[HSE06 hybrid DFT] Ho₃ScO₆ in R-3 (remark: without LO-TO splitting): highest-frequency Γ mode without LO–TO splitting = 649 cm-1